Calculations on Al2GaAs3 (Cm, #8) with GGA-PBEsol yield an energy difference ΔE with respect to the Cm arrangement having 39% dissimilar-atom pairs of 0.800 meV atom⁻¹.